{"compound": "ZnCu4Pd4", "space_group": "I4/mmm", "method": "r2SCAN", "σ_abs/V for a small spherical nanoparticle in water at λ = 400–700 nm [μm²/μm³]": 21, "σ_abs/V for a small spherical nanoparticle in water at λ = 700–1350 nm [μm²/μm³]": 5.0}
{"compound": "Al5Ag3Sr2", "space_group": "Ibam", "method": "r2SCAN", "DOS at EF [per eV per atom]": 0.42}
{"compound": "ZrNpSr2S6", "space_group": "P2_1/c", "method": "r2SCAN+rVV10", "me* [m0]": 9.50}
{"compound": "Y2CaSi6", "space_group": "P6/mmm", "method": "r2SCAN", "real relative permittivity (n² − k²) at 633 nm": -17, "dielectric loss factor ε″ at 633 nm wavelength": 17}
{"compound": "Rb3GdP2O8", "space_group": "P-3m1", "method": "r2SCAN", "average on-site plus induced spin moment μs per Gd [μ_B]": 7}
{"compound": "Ca5Pb9MnSi9O33", "space_group": "P-6", "method": "r2SCAN+U", "Mn-site Vzz [×10²¹ V/m²]": -3.90, "manganese electric field gradient (EFG) asymmetry parameter": 0.00, "unsigned quadrupole coupling constant (QCC) of Mn [MHz]": 31.2, "highest-frequency Mn NQR line [MHz]": 9.35}
{"compound": "low-temperature lithium orthoarsenate", "method": "r2SCAN", "energy separation between the two highest valence bands [eV]": 0.05}
{"compound": "CoS2O8", "space_group": "C2/m", "method": "HSE06", "size of the largest magnetic moment inside any cobalt atomic sphere [μ_B]": 1.13}